Relaxed structures from a DFT study of N2H4 adsorbed on Mo(110) precovered with 3.6 PF3 per nm²

They can include metastable forms and reference structures, such as a clean host or a free molecule. Learned potentials proposed many of the starting structures, and made any amorphous part.

A slab (F12H4Mo64N2P4), relaxed in rev-vdW-DF2 with the first 32 atoms held:
86
Lattice="10.9074 0 0 -3.6358 10.2836 0 0 0 22.5" pbc="T T F"
Mo 0 0 6
Mo 2.727 0 6
Mo 5.454 0 6
Mo 8.181 0 6
Mo -0.909 2.571 6
Mo 1.818 2.571 6
Mo 4.545 2.571 6
Mo 7.272 2.571 6
Mo -1.818 5.142 6
Mo 0.909 5.142 6
Mo 3.636 5.142 6
Mo 6.363 5.142 6
Mo -2.727 7.713 6
Mo 0 7.713 6
Mo 2.727 7.713 6
Mo 5.454 7.713 6
Mo 0.909 1.285 8.226
Mo 3.636 1.285 8.226
Mo 6.363 1.285 8.226
Mo 9.089 1.285 8.226
Mo 0 3.856 8.226
Mo 2.727 3.856 8.226
Mo 5.454 3.856 8.226
Mo 8.181 3.856 8.226
Mo -0.909 6.427 8.226
Mo 1.818 6.427 8.226
Mo 4.545 6.427 8.226
Mo 7.272 6.427 8.226
Mo -1.818 8.998 8.226
Mo 0.909 8.998 8.226
Mo 3.636 8.998 8.226
Mo 6.363 8.998 8.226
Mo -0.898 2.576 10.428
Mo 1.795 2.564 10.445
Mo 6.355 5.123 10.439
Mo 3.641 5.164 10.441
Mo -2.703 7.723 10.449
Mo -0.005 7.704 10.431
Mo 2.733 0 10.48
Mo 5.46 0.021 10.456
Mo 10.904 0.002 10.476
Mo 4.536 2.572 10.481
Mo 7.278 2.56 10.474
Mo -1.812 5.133 10.494
Mo 0.9 5.149 10.489
Mo 2.72 7.721 10.472
Mo 5.46 7.712 10.471
Mo 4.536 10.266 10.457
Mo 0.895 1.299 12.612
Mo 3.607 1.295 12.628
Mo 6.342 1.287 12.622
Mo 8.145 3.829 12.572
Mo 5.453 3.853 12.592
Mo 4.542 6.433 12.604
Mo 1.846 6.465 12.589
Mo -1.814 8.981 12.601
Mo 3.661 8.981 12.607
Mo 6.371 8.991 12.633
Mo 9.096 1.247 12.659
Mo 0.006 3.811 12.698
Mo 2.723 3.887 12.656
Mo -0.909 6.45 12.689
Mo 7.264 6.406 12.653
Mo 0.922 9.016 12.659
P 8.395 1.143 14.868
N -0.468 4.396 14.871
N -0.473 5.859 14.872
P 6.947 6.25 14.948
P 2.976 3.991 14.963
P 0.767 9.384 14.966
F 6.829 1.445 15.233
H -1.402 4.082 15.168
H 0.464 6.163 15.167
F 3.977 0.527 15.565
H 0.192 4.03 15.575
H -1.136 6.23 15.57
F 7.308 4.873 15.725
F 5.561 6.483 15.703
F 4.343 3.779 15.752
F 2.554 5.343 15.762
F 4.858 10.123 15.775
F 2.095 3.034 15.917
F 7.819 7.166 15.949
F -0.268 8.534 15.861
F 2.006 9.165 15.943
F 8.96 2.152 15.997

A slab (F12H4Mo64N2P4), relaxed in rev-vdW-DF2 with the first 32 atoms held:
86
Lattice="10.9074 0 0 -3.6358 10.2836 0 0 0 22.5" pbc="T T F"
Mo 0 0 6
Mo 2.727 0 6
Mo 5.454 0 6
Mo 8.181 0 6
Mo -0.909 2.571 6
Mo 1.818 2.571 6
Mo 4.545 2.571 6
Mo 7.272 2.571 6
Mo -1.818 5.142 6
Mo 0.909 5.142 6
Mo 3.636 5.142 6
Mo 6.363 5.142 6
Mo -2.727 7.713 6
Mo 0 7.713 6
Mo 2.727 7.713 6
Mo 5.454 7.713 6
Mo 0.909 1.285 8.226
Mo 3.636 1.285 8.226
Mo 6.363 1.285 8.226
Mo 9.089 1.285 8.226
Mo 0 3.856 8.226
Mo 2.727 3.856 8.226
Mo 5.454 3.856 8.226
Mo 8.181 3.856 8.226
Mo -0.909 6.427 8.226
Mo 1.818 6.427 8.226
Mo 4.545 6.427 8.226
Mo 7.272 6.427 8.226
Mo -1.818 8.998 8.226
Mo 0.909 8.998 8.226
Mo 3.636 8.998 8.226
Mo 6.363 8.998 8.226
Mo 9.982 2.558 10.447
Mo 0.911 5.145 10.415
Mo 6.359 5.139 10.416
Mo -2.71 7.729 10.446
Mo 2.738 7.735 10.441
Mo 8.168 0.008 10.473
Mo 1.824 2.575 10.484
Mo 4.565 2.572 10.45
Mo 7.261 2.577 10.487
Mo 3.64 5.136 10.49
Mo -1.821 5.151 10.479
Mo 0.002 7.703 10.481
Mo 5.465 7.708 10.481
Mo -0.92 10.263 10.452
Mo 1.806 10.276 10.458
Mo 7.266 10.28 10.475
Mo 3.603 1.204 12.65
Mo 0.902 1.297 12.601
Mo 9.107 1.284 12.637
Mo 2.738 3.83 12.625
Mo 8.174 3.891 12.586
Mo -0.899 6.43 12.625
Mo 4.568 6.415 12.608
Mo -1.822 9 12.626
Mo 0.949 8.983 12.623
Mo 3.611 9.017 12.599
Mo 6.341 9.003 12.604
Mo 6.394 1.284 12.696
Mo -0.033 3.816 12.666
Mo 5.444 3.857 12.669
Mo 1.805 6.427 12.661
Mo 7.285 6.449 12.651
P 2.897 0.542 14.743
P -0.875 3.178 14.712
N 6.237 1.921 14.869
N 5.658 3.276 14.859
P 2.295 5.87 14.872
F 9.464 1.609 15.033
P 7.347 6.817 14.961
F -1.355 9.324 15.068
H 7.167 1.983 15.303
H 4.722 3.228 15.284
F 8.581 3.772 15.311
F 2.726 4.319 15.251
H 5.645 1.304 15.445
H 6.234 3.906 15.435
F 6.803 8.175 15.613
F 1.803 1.279 15.66
F 3.525 6.512 15.676
F -2.2 6.773 15.789
F 3.97 0.441 15.99
F 6.534 5.849 15.969
F -0.168 3.294 16.133
F 1.243 5.997 16.052

A slab (F12H4Mo64N2P4), relaxed in rev-vdW-DF2 with the first 32 atoms held:
86
Lattice="10.9074 0 0 -3.6358 10.2836 0 0 0 22.5" pbc="T T F"
Mo 0 0 6
Mo 2.727 0 6
Mo 5.454 0 6
Mo 8.181 0 6
Mo -0.909 2.571 6
Mo 1.818 2.571 6
Mo 4.545 2.571 6
Mo 7.272 2.571 6
Mo -1.818 5.142 6
Mo 0.909 5.142 6
Mo 3.636 5.142 6
Mo 6.363 5.142 6
Mo -2.727 7.713 6
Mo 0 7.713 6
Mo 2.727 7.713 6
Mo 5.454 7.713 6
Mo 0.909 1.285 8.226
Mo 3.636 1.285 8.226
Mo 6.363 1.285 8.226
Mo 9.089 1.285 8.226
Mo 0 3.856 8.226
Mo 2.727 3.856 8.226
Mo 5.454 3.856 8.226
Mo 8.181 3.856 8.226
Mo -0.909 6.427 8.226
Mo 1.818 6.427 8.226
Mo 4.545 6.427 8.226
Mo 7.272 6.427 8.226
Mo -1.818 8.998 8.226
Mo 0.909 8.998 8.226
Mo 3.636 8.998 8.226
Mo 6.363 8.998 8.226
Mo 9.982 2.558 10.447
Mo 0.911 5.145 10.414
Mo 6.359 5.139 10.416
Mo -2.71 7.729 10.446
Mo 2.737 7.735 10.441
Mo 8.167 0.008 10.474
Mo 1.824 2.575 10.484
Mo 4.565 2.572 10.45
Mo 7.261 2.577 10.487
Mo 3.64 5.136 10.49
Mo -1.821 5.151 10.479
Mo 0.002 7.703 10.481
Mo 5.465 7.708 10.481
Mo -0.92 10.263 10.452
Mo 1.806 10.276 10.459
Mo 7.266 10.28 10.475
Mo 3.603 1.204 12.649
Mo 0.902 1.297 12.602
Mo 9.107 1.284 12.637
Mo 2.737 3.83 12.625
Mo 8.174 3.891 12.586
Mo -0.899 6.43 12.625
Mo 4.567 6.416 12.608
Mo -1.822 9 12.626
Mo 0.948 8.983 12.623
Mo 3.611 9.017 12.6
Mo 6.341 9.003 12.604
Mo 6.394 1.284 12.696
Mo -0.033 3.817 12.667
Mo 5.444 3.858 12.669
Mo 1.805 6.427 12.661
Mo 7.284 6.45 12.651
P 2.897 0.543 14.743
P -0.875 3.178 14.712
N 6.236 1.923 14.869
N 5.657 3.278 14.859
P 2.291 5.869 14.872
F 9.463 1.608 15.031
P 7.351 6.818 14.96
F -1.351 9.323 15.069
H 7.166 1.986 15.304
H 4.721 3.231 15.284
F 8.58 3.771 15.311
F 2.723 4.317 15.25
H 5.643 1.308 15.446
H 6.233 3.909 15.434
F 6.812 8.178 15.612
F 1.799 1.277 15.658
F 3.518 6.511 15.68
F -2.194 6.771 15.786
F 3.969 0.446 15.992
F 6.538 5.853 15.97
F 1.236 5.992 16.05
F -0.17 3.291 16.133

A slab (F12H4Mo64N2P4), relaxed in rev-vdW-DF2 with the first 32 atoms held:
86
Lattice="10.9074 0 0 -3.6358 10.2836 0 0 0 22.5" pbc="T T F"
Mo 0 0 6
Mo 2.727 0 6
Mo 5.454 0 6
Mo 8.181 0 6
Mo -0.909 2.571 6
Mo 1.818 2.571 6
Mo 4.545 2.571 6
Mo 7.272 2.571 6
Mo -1.818 5.142 6
Mo 0.909 5.142 6
Mo 3.636 5.142 6
Mo 6.363 5.142 6
Mo -2.727 7.713 6
Mo 0 7.713 6
Mo 2.727 7.713 6
Mo 5.454 7.713 6
Mo 0.909 1.285 8.226
Mo 3.636 1.285 8.226
Mo 6.363 1.285 8.226
Mo 9.089 1.285 8.226
Mo 0 3.856 8.226
Mo 2.727 3.856 8.226
Mo 5.454 3.856 8.226
Mo 8.181 3.856 8.226
Mo -0.909 6.427 8.226
Mo 1.818 6.427 8.226
Mo 4.545 6.427 8.226
Mo 7.272 6.427 8.226
Mo -1.818 8.998 8.226
Mo 0.909 8.998 8.226
Mo 3.636 8.998 8.226
Mo 6.363 8.998 8.226
Mo -0.886 2.577 10.449
Mo 1.795 2.565 10.449
Mo 2.725 0.008 10.492
Mo 5.461 0.015 10.453
Mo 4.531 2.575 10.468
Mo 7.286 2.567 10.468
Mo 6.355 5.127 10.453
Mo 9.091 5.134 10.492
Mo 0.923 5.157 10.455
Mo 3.643 5.169 10.45
Mo -2.723 7.736 10.455
Mo -0.004 7.689 10.455
Mo 2.723 7.718 10.482
Mo 5.458 7.707 10.482
Mo 4.537 10.257 10.45
Mo 7.257 10.269 10.455
Mo 9.061 1.199 12.632
Mo 3.638 1.32 12.62
Mo 6.338 1.292 12.588
Mo 8.178 3.822 12.62
Mo 2.756 3.943 12.632
Mo 5.478 3.85 12.587
Mo -0.851 6.387 12.608
Mo 1.8 6.433 12.641
Mo 4.547 6.438 12.63
Mo -1.876 9.038 12.608
Mo 3.634 8.988 12.63
Mo 6.381 8.992 12.641
Mo 0.929 1.302 12.687
Mo -0.02 3.84 12.687
Mo 7.273 6.449 12.664
Mo 0.907 8.976 12.664
P 8.223 0.621 14.7
P 3.593 4.521 14.7
P 7.95 5.866 14.798
P 0.229 9.559 14.797
N 0.742 1.892 14.876
N 0.167 3.25 14.875
F 4.046 6.039 15.149
F 4.134 9.387 15.148
F 3.699 0.883 15.194
F 8.116 4.259 15.194
H 1.672 1.943 15.313
H -0.763 3.199 15.313
H 0.143 1.281 15.449
F 6.912 1.301 15.383
F 4.903 3.841 15.384
H 0.766 3.861 15.449
F -1.494 6.234 15.401
F -1.234 9.191 15.4
F 9.131 0.841 16.054
F 2.684 4.302 16.054
F 7.16 6.226 16.127
F 1.019 9.199 16.127
